Computed values

lithium fluorosulfonate in C2/m was studied in PBEsol+D3, where its calculated smallest direct gap equals 6.164 eV. LaRbSSe in R3m was studied in r²SCAN, where its CBM effective mass equals 0.67 m_e. Within HSE, Ag8Te3Se in P1 (remark: doubtful: it includes the strain energy of another functional's geometry) is found to have a mixing energy relative to Ag2Te and Ag2Se in the P212121 structure of 3.506 meV/atom. Within r²SCAN, V8Au in I4/mmm (+1% biaxial strain in the (001) plane) is found to have an a-axis lattice constant of 9.012 angstrom, a lattice parameter c of 3.055 angstrom, a density ρ of 8.092 g cm⁻³, a mean nearest-neighbour (NN) spacing of 2.541 angstrom, a min. V–1NN distance of 2.452 angstrom and a distance from V to its farthest first-shell neighbor of 3.150 angstrom. RuIr5 in Cmmm (+2% biaxial strain in the (001) plane) was studied in GGA-PBEsol, where its frequency of the lowest Γ-point optical mode (negative values denote imaginary frequencies) equals 107.1 cm⁻¹. Ta7Ir in Pm-3 was studied in r²SCAN, where its resistivity ρ at 300 K equals 54 μΩ-cm. Within r²SCAN, GeSiTi6 in P-6m2 is found to have a formation enthalpy of -0.5 eV atom⁻¹. ScPt2Zn3 in Cmmm was studied in r²SCAN, where its density of states N(E) averaged over approximately EF ± 0.4 eV equals 0.483 states/eV per atom. Al3AsP2 in P3m1 (+1.5% uniaxial deformation along [1-100], cell otherwise fixed) was studied in PET-OMAD-S (machine-learned potential), where its strain energy Es equals 2.119 meV/atom and its uniaxial stress (tension positive) equals 2.082 GPa. Within r²SCAN+D3(BJ)-ATM, BaLa4O10SrZn2 in I422 is found to have a calculated band gap Eg of 3.6 eV. CuHg2InSe4 in I-4 was studied in HSE, where its formation enthalpy equals -0.5 eV atom⁻¹. B3CNb2Zr2 in Cmmm was studied in r²SCAN, where its density of states N(E) averaged over approximately EF ± 0.2 eV equals 0.239 states/eV per atom. Within HSE, Ti3N4 in R-3m is found to have a calculated band gap Eg of 0.6 eV. Experimentally, Ti3N4 (phase not stated) has an optical gap of 0.93 eV. Within optB88-vdW, CNbRuV in P-6m2 is found to have a mean atomic volume of 13 Å3/atom. Within MS0, LiMoOsAl in F-43m (-2.4% biaxial strain in the (001) plane) is found to have a mean atomic volume of 13 Å3/atom. Al2InN4Y in I-4 was studied in r²SCAN, where its mean atomic volume equals 13 Å3/atom.